DFT results

r²SCAN+D4 run on HgZn2S3 (010) (Cmc21, no. 36), 10.2 Å thin film finished: CBM depth below vacuum = 4.38 eV
PET-MAD-S 1.6 (machine-learned potential) run on Sc3In2Ga2N7 (R3m, no. 160) finished: formation energy = -0.96 eV/atom
GGA-PBEsol run on FeGa (R-3m, no. 166), Fe-site Au (site 1 of 3), sublattice concentration 1/13 finished: a-axis length = 12.43 Å, lattice parameter c = 7.664 Å, average distance from the impurity site to the 12 nearest atoms = 2.593 Å, lattice volume change on a per-atom basis = 4.346 %
HSE run on alpha-PbO2-type MgF2 (010), 8.3 Å thin film finished: calculated energy gap = 8.58 eV [expt.: bulk MgF2 (P42/mnm): optical gap 11.8 eV (single crystal)]
HISS run on MgZnO2 (P4/nmm), (100) surface, 7.5 Å film finished: CBM depth below vacuum = 2.91 eV
LDA run on ScHf2NbO8 (I-4), neutral O vacancy (3-fold site), 24-atom cell, from the pure elements (remark: doubtful: it includes the strain energy of another functional's geometry) finished: energy of formation = 6.58 eV
PET-OMat-S (machine-learned potential) run on Sn5HgSe6 (C2/m) finished: G_VRH = 14.59 GPa, VRH-averaged elastic modulus E = 39.50 GPa, Poisson's ratio (Hill) = 0.354, polycrystalline longitudinal elastic wave velocity v_l = 3.169 km s⁻¹, S-wave velocity of the polycrystalline material = 1.508 km s⁻¹, Debye temperature from elastic wave velocities = 167.6 K
r²SCAN run on ordered AlTa0.5Nb0.5O4 (Cm, no. 8), neutral He interstitial, 36 atoms per supercell, pure elements as reference finished: energy of formation = 0.18 eV
SCAN+rVV10 run on ordered Mg0.25Cd0.5Hg0.25Te (I-4, no. 82) finished: average volume per atom = 34.0 Å3/atom
r²SCAN run on CsO4Br (001) (I41/amd, no. 141), 18.5 Å thin film finished: surface energy σ = 0.11 J/m²
GGA-PBEsol run on ordered Zr0.25Ti0.75Pd3 (P4/mmm, no. 123), neutral Pd vacancy defect (site 2 of 5), 32 atoms per supercell, pure elements as reference finished: energy of formation = 2.42 eV
HSE run on ordered In0.25Ga0.75P0.5As0.5 (Pmm2, no. 25), neutral As vacancy defect (next to 4 Ga), 32-atom host supercell (remark: doubtful) finished: M_tot per cell = 0.500 Bohr magnetons, largest local magnetic moment (spin contribution) = 0.082 Bohr magnetons
GGA-PBEsol run on Ag7Cu2 (P-1, no. 2) finished: DOS within ~0.2 eV of E_F = 0.255 states/eV per atom
vdW-DF-C09 run on Y4Ir2Pd (R-3m, no. 166) finished: DOS within ~0.4 eV of E_F = 0.531 states/eV per atom
HSE03 run on CoAl (P3m1), (11-20) surface, 4.0 Å film finished: magnetic moment per atom = 0.93 μ_B/atom
SG4 run on ZrRhCuSi2 (100) (I-4m2, no. 119), 3.7 Å thin film (remark: doubtful: it includes the strain energy of another functional's geometry) finished: surface energy σ = 2.30 J/m²
SevenNet-0 (machine-learned potential) run on LaCuO3 (010) (Pbcm, no. 57), 19.0 Å thin film finished: surface energy σ = 0.82 J/m²
HSE run on CaMg2PBi (11-20) (P3m1, no. 156), 6.7 Å thin film finished: CBM depth below vacuum = 3.47 eV
GGA-PBEsol run on GdNiBi (F-43m), neutral O interstitial, 24-atom cell, from the pure elements finished: energy of formation = -1.68 eV
HSE run on ZrTi2SiO8 (010) (Cmmm, no. 65), 9.7 Å thin film finished: calculated energy gap = 2.78 eV
r²SCAN run on MnFe2Co2 (P-1, no. 2) (remark: doubtful: it includes the strain energy of another functional's geometry) finished: formation energy referenced to the C2/m phases of MnFe4 and MnCo4 = -117.0 meV per atom
TM run on Ta4ZnC2P (P-6m2, no. 187), C-site Ge, sublattice concentration 1/8 (remark: doubtful: it includes the strain energy of another functional's geometry) finished: ΔE_sub = 4.11 eV
r²SCAN run on Ca8BiAs3O2 (Amm2, no. 38) finished: average distance between As and its 9 nearest neighbours = 3.184 Å
GGA-PBEsol run on Ba3HfTi2O9 (P-3m1, no. 164), neutral Ba vacancy defect (site 2 of 2), 30-atom host supercell finished: average outward relaxation of the first-neighbor shell around the defect = 0.025 Å, largest host-atom relaxation distance = 0.110 Å
HSE run on SnS2 (R-3m, no. 166), Sn-site Fe (site 1 of 2), sublattice concentration 1/12 (remark: doubtful) finished: calculated maximum gap around the Fermi energy = 0.796 eV [expt.: SnS2 (P-3m1): band gap 2.22 eV (single crystal, n-type, grown by chlorine vapor transport)]
r²SCAN run on HgZn2Te3 (Imm2, no. 44) finished: formation energy = -0.44 eV/atom
HSE run on Sc2Te3 (R-3c) finished: a-axis length = 7.266 Å, lattice parameter c = 19.90 Å, crystal density = 5.175 g/cm^3, average distance from each atom to its closest neighbor = 2.906 Å, closest atom–atom distance = 2.906 Å [expt.: Sc2Te3 (phase not stated): density 5.29 g/cm³]
HSE run on PdNi2B (Cmcm), Ga substituting for B, 1 in 6 finished: ΔE_sub = 0.50 eV
HSE12s run on Mo3B4 (Immm, no. 71) finished: DOS within ~0.4 eV of E_F = 0.347 states/eV per atom
r²SCAN run on Sc2RuCo (Fm-3m, no. 225) finished: DOS within ~0.2 eV of E_F = 0.514 states/eV per atom, average v_F = 6.222 10⁵ m/s
PBEsol+DMFT run on ScAlTiO5 (Cmc21, no. 36), O-site F (site 4 of 5), sublattice concentration 1/30 finished: largest screened d-shell local moment in the paramagnetic phase = 0.956 Bohr magnetons, largest unscreened (instantaneous) d-shell local moment = 1.373 Bohr magnetons
WC run on Rb2TiF5 (P4/mmm, no. 123), Ti-site Sn, sublattice concentration 1/4 finished: DOS within ~0.4 eV of E_F = 0.234 states/eV per atom, electron spin polarization in an energy window around E_F = 96.95 %, M_tot per cell = 1.997 Bohr magnetons, largest local magnetic moment (spin contribution) = 0.656 Bohr magnetons